Q: What does LAK on r2SCAN geometries give for an O atom (bonded to 2 In and 1 Zn; 3.55 Å from the defect) at an O vacancy holding two H (charge 0; as two H on metals; the missing O was bonded to 2 In and 2 Zn; nearest metals In at 1.9 Å, In at 2.2 Å, Zn at 2.3 Å, Zn at 2.3 Å and Ga at 3.4 Å) in reduced-density amorphous InGaZnO₄ (ρ = 5.24 g cm⁻³) (remark: such values missed their lab check; a learned potential made the glass)?
A: The quadrupole coupling C_Q of ¹⁷O is 4.54 MHz.